DFT results

| Formula | Space group | Method | Shear modulus μ [GPa] | Tensile modulus [GPa] |
|---|---|---|---|---|
| ordered Hg0.2Cd0.8Te | R3m | r²SCAN+rVV10 | 14 | 37 |
| Ho5ZnIn4 | P4/mmm | r²SCAN | 34 | 86 |
| τ-boride Co21U2B6 | - | r²SCAN | 88 | 234 |
| Al3W2Ge | C2 | r²SCAN | 76 | 200 |
| Ba7TiTa8O16N8 | Pm | r²SCAN | 71 | 176 |
| BiAgCa | P6_3mc | r²SCAN+rVV10 | 28 | 72 |
| ZnBe2S3 | Fdd2 | r²SCAN | 55 | 138 |
| ScLuO3 | Ibca | r²SCAN+rVV10 | 80 | 208 |